Calculated properties

According to DFT-r2SCAN, BP (F-43m) with 6.25% of the B atoms replaced by Ge (2.7×10²¹ cm⁻³) (ordered doping, neutral -43m-symmetry centers, lattice parameters constrained to those of the undoped r2SCAN crystal) (remark: not checked against measurements) has a mean bond distance between the germanium atom and its first neighbours of 2.214 angstrom, a displacement of the Ge atom from its ideal lattice site of 0.00 angstrom and a mean nearest-neighbour distance at the substitution site in the pristine host of 1.964 angstrom.